First-principles data

Compound & Space group & Functional & Remark & Energy of mixing from ZrTiTe4 and SnTiTe4 in the P2/m structure [meV/atom] \\
\hline
ZrSnTi2Te8 & C2/m & r2SCAN+D3(BJ) & doubtful: the cell and its end members may not have kept one structure & 20.49 \\